DFT results

* Y3PdAg2 [P4/mmm]: r2SCAN bare plasma frequency ω_pl 5.13 eV, root mean square (RMS) electron velocity on the Fermi surface 5.84 ×10⁵ m/s, ρ_0 × λ 11.6 ×10⁻¹⁶ Ω m², minimum plasma frequency 4.66 eV, ħω_p (max) 5.35 eV, best-axis ρλ 10.7 ×10⁻¹⁶ Ω m²
* La5Ga2Bi [I4/mcm]: r2SCAN bare plasma frequency ω_pl 1.78 eV, root mean square (RMS) electron velocity on the Fermi surface 2.37 ×10⁵ m/s, ρ_0 × λ 39.0 ×10⁻¹⁶ Ω m², minimum plasma frequency 1.58 eV, ħω_p (max) 2.13 eV, best-axis ρλ 28.5 ×10⁻¹⁶ Ω m²
* Ca2Ir4ZnSi3 [P-4m2]: r2SCAN bare plasma frequency ω_pl 3.72 eV, root mean square (RMS) electron velocity on the Fermi surface 5.43 ×10⁵ m/s, ρ_0 × λ 19.6 ×10⁻¹⁶ Ω m², minimum plasma frequency 3.13 eV, ħω_p (max) 3.99 eV, best-axis ρλ 16.9 ×10⁻¹⁶ Ω m²
* VRh4Zn2Ge [P4/mmm]: r2SCAN bare plasma frequency ω_pl 2.17 eV, root mean square (RMS) electron velocity on the Fermi surface 2.98 ×10⁵ m/s, ρ_0 × λ 34.1 ×10⁻¹⁶ Ω m², minimum plasma frequency 2.07 eV, ħω_p (max) 2.22 eV, best-axis ρλ 33.1 ×10⁻¹⁶ Ω m²
* Y3Pt4Si4 [Immm]: r2SCAN bare plasma frequency ω_pl 2.93 eV, root mean square (RMS) electron velocity on the Fermi surface 4.28 ×10⁵ m/s, ρ_0 × λ 26.9 ×10⁻¹⁶ Ω m², minimum plasma frequency 2.15 eV, ħω_p (max) 3.54 eV, best-axis ρλ 20.5 ×10⁻¹⁶ Ω m²
* TaW4Mo3 [Pmmm]: r2SCAN bare plasma frequency ω_pl 6.75 eV, root mean square (RMS) electron velocity on the Fermi surface 8.35 ×10⁵ m/s, ρ_0 × λ 9.71 ×10⁻¹⁶ Ω m², minimum plasma frequency 6.71 eV, ħω_p (max) 6.79 eV, best-axis ρλ 9.50 ×10⁻¹⁶ Ω m²
* ScPd2Ag [P4/mmm]: r2SCAN bare plasma frequency ω_pl 2.63 eV, root mean square (RMS) electron velocity on the Fermi surface 4.77 ×10⁵ m/s, ρ_0 × λ 43.2 ×10⁻¹⁶ Ω m², minimum plasma frequency 2.39 eV, ħω_p (max) 2.75 eV, best-axis ρλ 41.1 ×10⁻¹⁶ Ω m²
* TiTaNbPd [F-43m]: r2SCAN bare plasma frequency ω_pl 3.43 eV, root mean square (RMS) electron velocity on the Fermi surface 3.94 ×10⁵ m/s, ρ_0 × λ 17.4 ×10⁻¹⁶ Ω m²
* CrTeS [P3m1]: r2SCAN+rVV10 bare plasma frequency ω_pl 3.92 eV, root mean square (RMS) electron velocity on the Fermi surface 5.99 ×10⁵ m/s, ρ_0 × λ 20.5 ×10⁻¹⁶ Ω m², minimum plasma frequency 1.46 eV, ħω_p (max) 4.69 eV, best-axis ρλ 14.5 ×10⁻¹⁶ Ω m²
* Fe2CoAl [Pmmm]: r2SCAN bare plasma frequency ω_pl 5.32 eV, root mean square (RMS) electron velocity on the Fermi surface 4.58 ×10⁵ m/s, ρ_0 × λ 9.56 ×10⁻¹⁶ Ω m², minimum plasma frequency 5.22 eV, ħω_p (max) 5.48 eV, best-axis ρλ 9.30 ×10⁻¹⁶ Ω m²
* NiPd3Se8 [C2/m]: r2SCAN+rVV10 bare plasma frequency ω_pl 4.01 eV, root mean square (RMS) electron velocity on the Fermi surface 5.55 ×10⁵ m/s, ρ_0 × λ 18.0 ×10⁻¹⁶ Ω m², minimum plasma frequency 3.73 eV, ħω_p (max) 4.24 eV, best-axis ρλ 16.8 ×10⁻¹⁶ Ω m²
* ZrPt [Pnma]: r2SCAN bare plasma frequency ω_pl 3.42 eV, root mean square (RMS) electron velocity on the Fermi surface 3.65 ×10⁵ m/s, ρ_0 × λ 16.2 ×10⁻¹⁶ Ω m², minimum plasma frequency 2.94 eV, ħω_p (max) 3.87 eV, best-axis ρλ 13.2 ×10⁻¹⁶ Ω m²